DFT results

Calculations on ZnO:P (P63mc, [P] = 1.2×10²¹ cm⁻³, 2.78% of Zn sites) (neutral dopant superlattice, lattice fixed at the undoped r2SCAN value, C_s site, without SOC) with TASK on r2SCAN geometries (remark: not checked against measurements; another form is close in energy, and other methods may prefer it) yield a VBM energy of the doped crystal relative to the pristine VBM, after alignment at the host cores of 0.016 eV, an unfolded spectral weight of the valence band maximum of 68 %, a P share of the VB edge of 0.1 %, an E_C(doped) − E_C(undoped) with the host cores aligned of 0.169 eV, a spectral weight P_Km(k) of the conduction band edge state of 82 % and a P contribution to the conduction band minimum of 6.2 %. With HSE06, we obtain for the Os_Hf defect in monoclinic hafnia (space group P21/c, no. 14) (charge -3, spin 1/2, about C1 symmetry, nucleus: O with 1 Os at 2.01 Å and 3 Hf at 2.07 to 2.22 Å, 2.01 Å from the atom with the most spin) (remark: this charge is never the stable one; the sign means little, as η is near 1) a ¹⁷O quadrupolar coupling constant C_Q of 1.77 MHz and an EFG asymmetry (V_xx − V_yy)/V_zz of 0.95. Calculations on a Ga atom (bonded to 5 O; 3.76 Å from the defect) at an O vacancy (charge +2; the missing O was bonded to 3 Ga; nearest metals Ga at 2.2 Å, Ga at 2.3 Å, Ga at 2.3 Å, Ga at 3.4 Å and In at 3.4 Å) in amorphous In-Ga-O with In:Ga = 1:5 with r2SCAN (remark: not checked against measurements; a learned potential made the glass; without the cell's charged background, about 0.2 eV higher per unit of positive charge; with the core hole its sign may differ) yield an initial-state Ga 1s core-level shift (CLS) from the mean Ga binding energy in the defect-free film of 0.30 eV and an initial-state ΔBE(Ga 1s) vs. the same atom without the defect of 0.16 eV. Calculations on an In atom (bonded to 5 O; 3.69 Å from the defect) at interstitial H (charge +1; as a hydroxyl; nearest metals Ga at 2.4 Å, Ga at 2.6 Å, In at 2.8 Å, In at 3.1 Å and Zn at 3.3 Å) in low-density amorphous InGaZnO4 (5.24 g/cm³) with LAK on r2SCAN geometries (remark: such values missed their lab check, which had only other elements; a learned potential made the glass; includes a lasting rearrangement of the glass) yield a quadrupole coupling constant C_Q of ¹¹⁵In of -234 MHz. Calculations on a pair of substitutional nickel (replacing molybdenum) and interstitial carbon atoms in cubic Mo (molybdenum) (space group Im-3m, no. 229) (108-atom host supercell) with RPBE on rescaled r2SCAN geometries (remark: not checked against measurements; the interaction reaches far, so further shells and periodic images may matter) yield a binding energy (most stable structure identified, positive for attraction and negative for repulsion) of 0.972 eV. With r2SCAN+rVV10//rev-vdW-DF2, we obtain for CH2CHCHCH2 adsorbed on the Ir(100) surface (remark: the same calculation in rev-vdW-DF2 missed its lab check) an E_ad (negative = bound) of -3.48 eV and a ΔE_form (ref. CH4(g) and H2(g)) of 1.87 eV. Calculations on Pd-doped Cu(111) (one substitutional dopant, site 4.1 Å below the surface) with BEEF-vdW on rescaled rev-vdW-DF2 geometries (remark: the same calculation in rev-vdW-DF2 missed its lab check on pure metals) yield a formation energy of substitutional Pd on the Cu site (referenced to the elemental solids) of -0.43 eV. With harmonic transition-state theory on rev-vdW-DF2, we obtain for the reaction SiH3CH3* → SiH2CH3* + H* on Si-terminated C54-TiSi2(111) precovered with 17.6 Ti per nm² (1.36 nm² cell) (remark: this method missed its lab check on clean surfaces' barriers; the program warned about an electronic state; an adsorbed state may be short-lived) a log10(k_rev/s⁻¹) at 300 °C, per site at unit coverages of 6.2. Calculations on an O atom (bonded to H and C, and to Co of the surface) of intact adsorbed CF3COOH on Co(0001) (clean surface) (1.19 nm⁻² coverage) with RPBE ΔSCF on r2SCAN+rVV10 geometries (remark: not checked against measurements) yield an O 1s CLS with the bare substrate's work function added, vs. gaseous CF3COOH (O site bonded to H and C) of -3.35 eV. With HSE06 on r2SCAN geometries, we obtain for an O atom (bonded to 1 In, 1 Ga and 1 Zn at 1.82 to 2.09 Å) (the lower in coupling of 2 such) in In-Ga-Zn oxide (amorphous, 3:1:1 metal atomic ratio) (defect-free quenched configuration #8) (remark: such values missed their lab check; a learned potential made the glass) a ¹⁷O quadrupolar coupling constant C_Q of -3.88 MHz. With r2SCAN with a full core hole, we obtain for an O atom (neighbours Ga at 1.84 Å (which has 4 O), Ga at 2.01 Å (4 O), Zn at 2.05 Å (5 O), Ga at 2.23 Å (5 O); 2.58 Å from the defect) at an O vacancy (charge +2; the missing O was bonded to 3 Ga; nearest metals Ga at 2.1 Å, Ga at 2.6 Å, Ga at 2.7 Å, Ga at 2.9 Å and Ga at 3.8 Å) in amorphous Ga-Zn-O with Ga:Zn = 5:1 (1 eV broadening, energies calibrated against the measured ZnO peak) (remark: such values missed their lab check; a learned potential made the glass; includes a lasting rearrangement of the glass) a X-ray absorption onset E_onset at the O K edge (0.25 Mb criterion) of 532.27 eV, an O K-edge XAS intensity-weighted average energy (IWAE, 528–548 eV) of 538.61 eV, an O K-edge XAS peak position (1st of 2 peaks) of 534.6 eV and a position of the 2nd of 2 oxygen K-edge absorption peaks of 537.7 eV. Calculations on a near-interfacial V_Si center in a Si4O5N2-on-Si(001) stack (1.0 Å deep in the Si from interface 1, site with 1 O and 3 Si bonds) with TASK (remark: one site in one model; its rebonding leaves an atom further out short of a bond; the same calculation in HSE06 missed its lab check) yield a defect effective U parameter centered on charge state +1 of 0.68 eV. Calculations on the aqueous cleavage of the Si-O bond of Si(OH)3-OAs(OH)2 (a cluster model of arsenic-doped oxide) by HF with H3PO4 (1 M pre-complexed etchant, +3 explicit H2O, associative route) with LC-ωPBE-D3(BJ)/SMD//B3LYP-D4 (remark: this method missed its lab check) yield a free energy of the product complex with respect to the isolated reactants at 25 °C of -3.3 kJ/mol. Calculations on a nearest-neighbor Zr_Sc–Zr_Sc pair in cubic scandia (space group Ia-3, no. 206) (minimum-energy configuration at every charge state) with HSE06 (remark: not checked against measurements) yield a trap level E_t − E_v (0/-) of 5.52 eV, a linear pressure coefficient of ε(0/-1) − E_VBM of 16 meV/GPa and a d(E_C − E_T)/dp, 0/-1 level of -8 meV/GPa. Calculations on cleavage of Si-O in Si(CH2NH2)(OH)2-OSiH3(aq) under acid hydrolysis by H3O⁺, cluster model of a low-k dielectric film or silane monolayer (1 M etchant, 3 more waters treated explicitly, associative channel) with ωB97M-V/SMD//B3LYP-D4 (remark: this method missed its lab check) yield an electronic energy of the first transition structure (Si–O formation accompanied by 2 H transfers) measured from the reactants at infinite separation of -58.7 kJ/mol, an electronic energy change on forming the intermediate adduct from the isolated reactants of -62.3 kJ/mol and an electronic energy of the second transition state (Si–O bond breaking with hydrogen transfer) with respect to the isolated reactants of -54.3 kJ/mol. Calculations on gaseous Ti2(C11H17)2F6 (C11H17 has SMILES CCc1c(C)c(C)[c-](C)c1C) (from the P21/c structure with 8 formula units per primitive unit cell) with rev-vdW-DF2 yield a μ of 0.09 D, a ⟨Ti–F⟩ of 1.929 angstrom, a ⟨Ti–C⟩ of 2.368 angstrom and a mean bridged Ti-Ti distance of 3.328 angstrom.